Computed values

According to DFT (PBEsol), the (010) surface of Au2Ag7Ga2 [C2/m, monoclinic] (4.0 Å film) (remark: doubtful) has a DOS within ~0.2 eV of EF of 0.369 states/eV per atom.
According to HSE06 hybrid DFT, the (110) surface of YAu8Al2 [C2/m] (12.1 Å film) (remark: doubtful: it includes the strain energy of another functional's geometry) has a specific surface energy of 1.13 J/m^2.
According to evGW0@r2SCAN, Hg incorporated on the Cd sublattice in Cu2CdSiS2Se2 [C2, monoclinic] (1 in 4) has a calculated width of the largest electronic gap close to EF of 1.081 eV and a calculated gap between the highest occupied and lowest unoccupied levels of 1.081 eV.
According to SevenNet-l3i5 (machine-learned potential), TlHfS2F [P21/m, monoclinic] (remark: without LO-TO splitting) has a highest phonon wavenumber at q = 0 (without LO–TO splitting) of 515 cm-1.
At the HISS level, vanadium incorporated on the Ta sublattice in TaSnSe2 [P63/mmc, hexagonal] (1 in 8) (remark: doubtful: the cell isn't fully relaxed) shows a DOS within ~0.4 eV of EF of 0.296 states/eV per atom.
According to PBEsol+D3(BJ), Cd substituting for Sn in La2Sn2O7 [Fd-3m] (1 in 8) has a total spin magnetic moment of the cell of 1.998 μ_B and a largest atomic spin magnetic moment of 0.205 μ_B.
At the rev-vdW-DF2 level, ordered AgBr0.5Cl1.5 [Pm, monoclinic] shows an atomic volume of 24.9 Å3/atom.
According to DFT (PBEsol), the (10-10) surface of V3Cr3Ge2 [R32, rhombohedral] (5.6 Å film) (remark: doubtful) has a calculated bandgap of 0.00 eV.
According to TM, a neutral Ta-on-W antisite in Ta5W [Cmmm, orthorhombic] (24-atom cell, Ta-rich) (remark: doubtful: it includes the strain energy of another functional's geometry) has an E_f of 0.03 eV.
At the HSE06 hybrid DFT level, a sheet of HgI2 shows a calculated width of the largest electronic gap close to EF of 2.904 eV and a calculated gap between the highest occupied and lowest unoccupied levels of 2.904 eV.
According to r2SCAN+SOC, the (10-10) surface of LaPdSn [P-62m, hexagonal] (19.7 Å film) has a DOS within ~0.2 eV of EF of 0.427 states/eV per atom.
According to HISS, Mn3FeSi4 [R3] has a DOS within ~0.4 eV of EF of 0.249 states/eV per atom, a spin polarization P close to the Fermi level of -26.47 % and a largest atomic spin magnetic moment of 3.028 μ_B.
According to vdW-DF3-opt1, the (110) surface of RuRhAlSi [F-43m, cubic] (10.4 Å film) has a DOS within ~0.2 eV of EF of 0.371 states/eV per atom.
According to r2SCAN meta-GGA, AuAg [P-6m2, hexagonal] has an a of 2.890 Å, a c-axis lattice parameter of 4.817 Å, a volumetric mass density of 14.53 g cm⁻³, an average nearest-neighbor distance ⟨dNN⟩ of 2.890 Å and a closest atom–atom distance of 2.890 Å.
According to vdW-DF3-opt2, ordered TiRhAs0.25P0.75 [P-43m, cubic] has an electron band mass of 0.61 m_e.
According to BEEF-vdW, the (110) surface of Y4RuCu3 [P4/mmm, tetragonal] (12.0 Å film) has a WF of 3.53 eV.
At the PET-MAD-S 1.6 (machine-learned potential) level, neutral interstitial Sr in Sr8Sb5S [I-4, tetragonal] (28-atom cell, from the pure elements) shows an E_f of 0.02 eV.
According to PET-OMAD-S (machine-learned potential), ordered WGe0.5Si1.5 [P21/m, monoclinic] has a Hill shear modulus of 161.3 GPa, a Hill-averaged Young's modulus of 384.5 GPa, a Poisson's ratio (Hill) of 0.192, an isotropic aggregate VP of 6.332 km/s, a speed of sound (shear waves, polycrystal) of 3.909 km/s and a θD^el of 535.8 K.
At the DFT (PBEsol) level, a (110) film of Hf2Pt3Pd (about 7 Å thick, with Ni for the outermost Pd) shows a WF of 4.56 eV.
At the HSEsol level, Ti4SiN2 [Cmcm, orthorhombic] shows a calculated bandgap of 0.00 eV.
At the r2SCAN meta-GGA level, MgLaCuP2 [P3m1] shows a ΔEf of -1.06 eV/atom.
According to DFT (PBEsol), a neutral vacancy on the W sublattice (site 3 of 8) in ordered W0.6875Mo0.3125 [Pm, monoclinic] (32-atom cell) has a DOS within ~0.4 eV of EF of 0.514 states/eV per atom.
At the MACE-MPA-0 (machine-learned potential) level, Lu2O3 [R-3c, rhombohedral] shows a ΔEf of -3.83 eV/atom. In experiments on Lu2O3 (C-type (bcc), Ia-3), the formation enthalpy is -1879 kJ/mol (298.15 K).
According to CAM-B3LYP, Cs2TaSBr5 [I4mm, tetragonal] has a calculated width of the largest electronic gap close to EF of 5.819 eV and a calculated gap between the highest occupied and lowest unoccupied levels of 5.819 eV.